1. β-PbF2(110)/tetragonal Cu2HgSiTe4(001): r2SCAN+rVV10 work of interfacial separation 0.302 J/m2, minimum interfacial distance 2.07 Å, potential step due to the interface dipole -0.745 eV
2. Mn-Co-Al compound Mn3Co4Al [Im-3m, #229]: r²SCAN largest site-resolved magnetic moment 2.97 μB, magnetisation μ0M 1.54 T, magnitude of the spin polarisation of the Fermi-level density of states 88 %, energy gain of the FM state over the most stable alternative spin configuration 64.3 meV per magnetic atom
3. monoclinic GeS2(001)/tetragonal Bi2O2Se(112): r2SCAN+rVV10 with HSE06 band edges barrier height for holes going from the film to the substrate -1.73 eV, barrier height for electrons going from the substrate to the film 0.783 eV
4. β-Al0.25In0.25Ga1.5O3/β-Al0.75In0.5Ga0.75O3 heterostructure, (010) orientation, at the in-plane lattice constant of β-Al0.75In0.5Ga0.75O3: a dielectric-dependent hybrid + SOC (remark: this method failed a lab check: barrier for holes) barrier height for holes going from the first layer to the second layer 0.0127 eV
5. rock-salt CdO(100)/spinel MgSc2S4(100): r2SCAN+rVV10 with HSE06 band edges barrier height for holes going from the film to the substrate -0.0235 eV, barrier height for electrons going from the substrate to the film -1.75 eV
6. ferroelectric orthorhombic ZrO2(110)/cubic CdS(110): r2SCAN+rVV10 with HSE06 band edges barrier height for holes going from the film to the substrate -1.30 eV, barrier height for electrons going from the substrate to the film 2.10 eV
7. CdIn5Sn2O12 (cadmium indium tin oxide) [R3, #146]: r²SCAN mean atomic volume 12.9 Å^3/atom
8. hexagonal WN(0001)/cubic CdF2(111) interface: r2SCAN+rVV10 with HSE06 band edges (remark: this method failed a lab check: a barrier's change between two metals on one substrate) ΦBn 0.516 eV, ΦBp 4.71 eV